{"formula": "Bi8Se7", "sg": "P-3m1", "xc": "r2SCAN+rVV10", "average vibrational frequency of the bismuth atoms [cm-1]": 73, "average vibrational frequency of the selenium atoms [cm-1]": 116}